{"formula": "Cs2SnI6", "sg": "Fm-3m", "xc": "HSE06 hybrid DFT", "calculated minimum direct band gap [eV]": 0.78}